DFT results

Calculations on Ge11Si (Cm) with GGA-PBEsol (remark: doubtful: the gap is so narrow that the bands may be crossed or inverted) yield a computed electronic band gap of 0.13 eV. With GGA-PBE, we obtain for Ag2CaGeO4 (I-42m) (+1.6% [100] uniaxial strain) a computed electronic band gap of 0.43 eV. Calculations on NiIrSi2 (Pmn21) (-3% equibiaxial strain in (001)) with GGA-PBE yield a computed electronic band gap of 0.00 eV. In experiments on TiZnO3 (R-3), the band gap is 3.1 eV. Calculations on ilmenite-type TiZnO3 with LDA yield a computed electronic band gap of 3.00 eV.